DFT results

Formula & System & Theory & Remark & Core-level Mg 2p3/2 binding-energy shift (relative to the substrate's own line) [eV] \\
\hline
bare MgO(100) & surface Mg atom (bonded to 5 O, and to O of the adsorbate; level with the adsorbate-free surface's top heavy atom; one of 3 alike) beside intact adsorbed Mo(CO)6, coverage 0.71 per nm² & PBEsol ΔSCF on r2SCAN+rVV10 geometries & its lab check passed, but had no case like this; a bond of the surface opens & 0.66 \\